cubic potassium tantalate, biaxially strained by -3% in the (001) plane | PBEsol | mean electron effective mass: 0.37 m_e; vs expt.: unstrained KTaO3 (perovskite, Pm-3m): electron mass = 0.69 m_e